First-principles data

r2SCAN+rVV10 gives rhombohedral AuOCl (space group #148) a theoretical bandgap energy of 1.35 eV.